| crystal | system | functional | remark | result |
|---|---|---|---|---|
| wurtzite ZnO with tin substituted on 4.17% of cation sites and a compensating cation-vacancy concentration of 4.17% of cation sites | zero stress, single Zn<sub>44</sub>Sn<sub>2</sub>O<sub>48</sub> SQS, homogeneous polarization switching via the nonpolar h-BN-like phase | HSE06 on r2SCAN+rVV10 geometries | - | computed bandgap (at the transition state) 2.59 eV |
| AbC/AbC-stacked ZrSSe over SnSe<sub>2</sub> (Se, Zr and S planes from the bottom up) | stacking sequence read from the bottom up, capital letters denote anions, lattice-matched by strain | HSE06 on r2SCAN+rVV10 geometries | not checked against measurements | computed bandgap 1.34 eV |
| an antiparallel bilayer of CdI2-type ZnBr2 on PtSe2 in AbC BaC stacking | sites lettered from the bottom, anions in capitals, strained to a common lattice | HSE06 on r2SCAN+rVV10 geometries | not checked against measurements | computed bandgap 1.96 eV |
| ZrO<sub>2</sub> + 12.5 at.% Al (cation basis), orthorhombic Pbca, antipolar, with 3.12% of O sites empty to balance the dopant charge | in-plane lattice fixed to the polar phase's (001) plane at 0% biaxial strain, most stable orientation of this phase, one Zr<sub>28</sub>Al<sub>4</sub>O<sub>62</sub> special quasirandom structure | HSE06 on r2SCAN+rVV10 geometries | not checked against measurements | computed bandgap (counting any defect levels) 4.98 eV |
| perovskite CaTiO<sub>3</sub> with 2 substitutional In_Ti and 1 V_O in 8 formula units | most favorable arrangement found, P1 symmetry, no external stress | DD-PBE0 on r2SCAN+rVV10 geometries | not checked against measurements | computed bandgap 4.03 eV |
| bilayer with HfSe<sub>2</sub> below and SnSSe above, AbC BaC stacking, SnSSe layered Se-Sn-S from the bottom | stacking sequence read from the bottom up, capital letters denote anions, lattice-matched by strain | HSE06 on r2SCAN+rVV10 geometries | not checked against measurements | computed bandgap 1.13 eV |
| wurtzite AlN co-doped with Zn (16.7% of cation sites) and Ti (16.7% of cation sites) | biaxially strained (+2%) (0001) film, single Al<sub>32</sub>Zn<sub>8</sub>Ti<sub>8</sub>N<sub>48</sub> SQS, coherent polarization reversal through the layered hexagonal phase | HSE06 on r2SCAN+rVV10 geometries | - | computed bandgap (at the transition state) 1.30 eV |
| P42/nmc tetragonal ZrO<sub>2</sub>:(Nb,N), Nb on 6.25% of cation sites, N on 3.12% of anion sites | zero stress, one Zr<sub>30</sub>Nb<sub>2</sub>O<sub>62</sub>N<sub>2</sub> special quasirandom structure (SQS) | HSE06 on r2SCAN+rVV10 geometries | not checked against measurements | computed bandgap (counting any defect levels) 4.74 eV |